Task: estimate the HSE06 hybrid DFT result for CsSc3(SeO3)2F6 (P-3m1).
Answer: theoretical band-gap energy 6.0 eV

Task: estimate the HSE06 hybrid DFT result for PaCeSi₂O₈ (I-4m2).
Answer: theoretical band-gap energy 1.2 eV